SrSe (strontium monoselenide) in R3m, No. 160 by evGW0@r2SCAN → computed smallest direct gap 4.013 eV; vs experiment: SrSe (phase not stated): smallest direct gap = 4.47 eV (2 K, at X)
RbNaPH in P3m1, No. 156 by GGA-PBEsol (remark: without LO-TO splitting) → highest zone-center phonon frequency 2133 cm-1
AsF3 (trifluoroarsine) in Pna2_1, No. 33, at 4.5 GPa by r2SCAN+D3(BJ) (remark: doubtful) → change in volume -16.45 %
Ga3AlN3P in R3m, No. 160 by HISS → computed smallest direct gap 1.437 eV